Formula & Space group & System & Method & Remark & Result & observed \\
\hline
MgGeSn2O6 & R3 & Ga substituting for Sn (site 2 of 2), 1 in 8 & GW (G0W0@HSE06) & doubtful & calculated widest gap near the Fermi level 2.088 eV & - \\
HgI$_2$ & - & indium at the mercury position in a sheet, 1 out of 8 & LDA & - & calculated widest gap near the Fermi level 1.495 eV; calculated gap between filled and empty levels 0.000 eV & - \\
tetragonal CuLiO$_4$Sr$_2$ & P4/mmm & - & r2SCAN & - & calculated widest gap near the Fermi level 0.586 eV; calculated gap between filled and empty levels 0.586 eV & - \\
Ba5Sb4 & P21/c & Ra substituting for Ba (site 1 of 3), 1 in 20 & HSEsol & - & calculated widest gap near the Fermi level 0.676 eV; calculated gap between filled and empty levels 0.676 eV & - \\
YCuO3 & Pbcm & Zn substituting for Cu, 1 in 8 & HSE06 & - & calculated widest gap near the Fermi level 1.487 eV; calculated gap between filled and empty levels 1.487 eV; net spin moment of the cell 1 μB; largest spin moment on one atom 0.247 μB & - \\
Cd4MnS5 & I-4 & Se substituting for S (next to 3 Cd and 1 Mn), 1 in 15 & PBEsol & - & calculated widest gap near the Fermi level 0.503 eV; calculated gap between filled and empty levels 0.503 eV & - \\
wurtzite MgTe & P6$_3$mc & silicon at the tellurium position, 1 out of 18 & PBE0 & doubtful: differences from other cells or methods may come from unequal k-meshes, smearings or other settings & calculated widest gap near the Fermi level 1.613 eV; calculated gap between filled and empty levels 1.613 eV & undoped MgTe (β, wurtzite, P63mc): band gap = 3.49 eV (direct) \\
cubic BiK$_4$O$_{12}$Ta$_3$ & Im-3m & neutral neon in an interstitial position, 40-atom simulation cell & HSE06 & - & calculated widest gap near the Fermi level 2.246 eV; calculated gap between filled and empty levels 2.246 eV & - \\
orthorhombic ordered Mg$_{0.5}$Zn$_{0.5}$O & C222 & neutral zinc vacancy (site 1 of 2), 24-atom simulation cell & HSE06 & - & calculated widest gap near the Fermi level 1.533 eV; calculated gap between filled and empty levels 1.533 eV; net spin moment of the cell 2 μB; largest spin moment on one atom 0.477 μB & Mg0.5Zn0.5O (alloy): band gap = 4.5 eV (film) \\
rhombohedral ordered K$_{0.5}$Na$_{0.5}$SnCl$_3$ & R3 & - & r2SCAN & - & calculated widest gap near the Fermi level 3.647 eV; calculated gap between filled and empty levels 3.647 eV & - \\
monoclinic HfMgO$_7$Ti$_2$ & C2 & neutral oxygen vacancy (site 2 of 4), 33-atom simulation cell & HSE06 & - & calculated widest gap near the Fermi level 3.593 eV; calculated gap between filled and empty levels 1.954 eV & - \\
rhombohedral AlIn$_6$P$_7$ & R3m & - & HSE06 & - & calculated widest gap near the Fermi level 1.618 eV; calculated gap between filled and empty levels 1.618 eV & - \\